[r²SCAN] orthorhombic Na2TeO4 (Pbcn), (110) slab: valence band maximum below the vacuum level = 5.97 eV
[r²SCAN] tetragonal TaW2B2 (P4/mbm), (211) slab: surface formation energy = 2.84 J/m²
[r2SCAN+rVV10] In4Al3N7 (P3): volumetric mass density = 5.82 g/cc, formation energy with respect to competing phases = 28 meV per atom, cohesive energy = 4.73 eV/atom
[r2SCAN+rVV10] Ag2HgGeTe2S2 (C2): atomic volume = 26.4 Å^3/atom